First-principles data

Pd₄La₃ (R3̄)
functional: r2SCAN, intrinsic part, bands filled at 300 K
σSH (r2SCAN, spin ∥ spin current): 75 ħ/e S/cm
spin-Hall conductivity (SHC) at the r²SCAN level: 305 ħ/e S/cm

AlYC (Cmcm)
functional: r2SCAN meta-GGA
r2SCAN product λ⟨ω²⟩ of EPC constant and mean square phonon frequency: 347 meV²
ω_log (r2SCAN): 32.1 meV

BiHg₈ (P1̄), (11̄0) slab
functional: r2SCAN+rVV10
remark: perhaps lowered by a distortion
E_surf: 0.5 J m⁻²

SnLiN (P6₃mc)
functional: HSE06+D3
net magnetic moment μ: 0.0 Bohr magnetons per atom

Ti3GaC (Cmcm)
functional: r2SCAN meta-GGA
net magnetic moment μ: 0.0 Bohr magnetons per atom

Mg₂Nd₅ (C2/c)
functional: r2SCAN meta-GGA
volume per atom: 32 Å3/atom

Zn₃MgSe₄ (P4̄3m)
functional: Boltzmann equation in r2SCAN
relative coherence contribution to the lattice thermal conductivity at room temperature (BTE, r2SCAN): 1.57 %
ratio of κL in the most conductive direction to that in the least conductive at room temperature (Boltzmann transport, r²SCAN): 1.00
smallest principal value of the lattice thermal conductivity tensor at room temperature from the Boltzmann transport equation with r²SCAN: 13.24 W m⁻¹ K⁻¹
⟨Γ/ω⟩ (phonon BTE, r2SCAN, 300 K): 0.78 %
isotropic average of the lattice thermal conductivity at room temperature at the r2SCAN level: 13.2 W m⁻¹ K⁻¹

Cd2SnGeP4 (I-4)
functional: HSEsol
computed E_gap: 1.5 eV